Pt3Pd2W (space group Cmmm) by DFT-r2SCAN => imaginary dielectric function ε2 (interband only) at 3 eV 24, imaginary dielectric function ε2 (interband only) at 5 eV 6.2